Simulation summary

formula, space group, functional, result
Rh3Pd, I4/mmm, PBEsol+SOC, density of states within about 0.2 eV of the Fermi level 1.530 states/eV per atom; mean Fermi velocity 3.295 10⁵ m/s
NaGaGe, P6_3/mmc, DFT (LDA), volume 22.2 Å³ per atom
MgSi2, R-3m, DFT (LDA), formation energy 0.00 eV per atom
MgCu4P2, P4_2/mnm, OFR2, density of states within about 0.4 eV of the Fermi level 0.159 states/eV per atom